Simulation summary

Task: estimate the rev-vdW-DF2//r²SCAN+rVV10 result for the removal of one surface atom as Cu(g) on initially bare Cu(100), after adsorbing 1.0 Cl per nm² (1.01 nm² cell) (remark: not checked against measurements; an upper bound).
Answer: lowest removal energy found among the sites, with any ligands supplied by the surface 3.91 eV

Q: What does rev-vdW-DF2//r²SCAN+rVV10 give for the removal of one surface atom as AlF3(g) on initially clean amorphous Al2O3 with 7.2 O atoms per nm² each replaced by 2 F (A = 1.11 nm² per surface cell) (remark: not checked against measurements; a rebuilt layer, which a real surface needn't reach; an upper bound; one patch of a glass that a learned potential made; the slab may be too thin)?
A: The lowest removal energy found among the sites, with any ligands supplied by the surface is 4.79 eV.

Q: What does rev-vdW-DF2//r²SCAN+rVV10 give for the removal of one surface atom as PtH(g) on H-covered Pt(111) at a coverage of 7.5 H atoms/nm², starting from the clean surface (A = 0.80 nm² per surface cell) (remark: not checked against measurements; an upper bound; r2SCAN+rVV10's magnetism here may be an artefact)?
A: The lowest removal energy found among the sites, with any ligands supplied by the surface is 5.89 eV.

Q: What does RPBE//r²SCAN+rVV10 give for the removal of one surface atom as SiH4(g) on bare 2×2-reconstructed Si(111) containing adatoms and rest atoms, following hydrogen adsorption to 3.9 × 10¹⁴ cm⁻² (A = 1.53 nm² per surface cell) (remark: not checked against measurements; an upper bound)?
A: The lowest removal energy found among the sites, with any ligands supplied by the surface is 4.18 eV.

Task: estimate the RPBE//r²SCAN+rVV10 result for the removal of one surface atom as SiF(g) on Si0.5Ge0.5(100), with OH on each dimer's Si and H on its Ge, on alternate sides of the row, after replacing 0.8 OH per nm² by F (1.23 nm² cell) (remark: not checked against measurements; an upper bound; one random arrangement of the alloy).
Answer: lowest removal energy found among the sites, with any ligands supplied by the surface 4.98 eV

Q: What does HSE06//r²SCAN+rVV10 give for the removal of one surface atom as SnF4(g) on fluorinated (110) face of rutile-phase SnO2 with, per square nanometer, 4.7 terminal and 4.7 bridging fluorine atoms and an additional 6.2 adsorbed HF (A = 1.29 nm² per surface cell) (remark: not checked against measurements; a rebuilt layer, which a real surface needn't reach; an upper bound; sensitive to the slab's thickness)?
A: The lowest removal energy found among the sites, with any ligands supplied by the surface is 1.67 eV.

Task: estimate the RPBE//r²SCAN+rVV10 result for the removal of one surface atom as Al(g) on F-covered Al(111) at a coverage of 21.8 F atoms/nm², starting from the clean surface (A = 0.83 nm² per surface cell) (remark: not checked against measurements; a rebuilt layer, which a real surface needn't reach; an upper bound).
Answer: lowest removal energy found among the sites, with any ligands supplied by the surface 3.98 eV

Task: estimate the HSE06//r²SCAN+rVV10 result for the removal of one surface atom as ZrF4(g) on initially bare m-ZrO2(-111) after adsorption of 5.3 HF/nm² (A = 1.33 nm² per surface cell) (remark: not checked against measurements; a rebuilt layer, which a real surface needn't reach; an upper bound).
Answer: lowest removal energy found among the sites, with any ligands supplied by the surface 5.26 eV

Task: estimate the HSE06//r²SCAN+rVV10 result for the removal of one surface atom as NH3(g) on H-covered AlN(10-10) at a coverage of 19.4 H atoms/nm², starting from the clean surface (A = 0.93 nm² per surface cell) (remark: not checked against measurements; a rebuilt layer, which a real surface needn't reach; an upper bound).
Answer: lowest removal energy found among the sites, with any ligands supplied by the surface 0.69 eV

Q: What does rev-vdW-DF2//r²SCAN+rVV10 give for the removal of one surface atom as HfF4(g) on restructured fluorinated (-111)-oriented monoclinic HfO2 surface with F, after exchanging 3.1 × 10¹⁴ O atoms/cm² for 2 F apiece (A = 1.31 nm² per surface cell) (remark: not checked against measurements; a rebuilt layer, which a real surface needn't reach; an upper bound)?
A: The lowest removal energy found among the sites, with any ligands supplied by the surface is 1.86 eV.

Task: estimate the r²SCAN+rVV10 result for the removal of one surface atom as H2O(g) on hydroxylated α-cristobalite SiO2(101) (4.9 single silanols/nm²) after adsorption of 0.6 HF/nm² (A = 1.63 nm² per surface cell) (remark: not checked against measurements; an upper bound).
Answer: lowest removal energy found among the sites, with any ligands supplied by the surface 0.69 eV

Task: estimate the HSE06//r²SCAN+rVV10 result for the removal of one surface atom as ZnCl2(g) on rearranged form of amorphous InGaZnO4 with OH, after replacing 1.7 OH per nm² by Cl (1.16 nm² cell) (remark: not checked against measurements; an upper bound; one patch of a glass that a learned potential made).
Answer: lowest removal energy found among the sites, with any ligands supplied by the surface 3.66 eV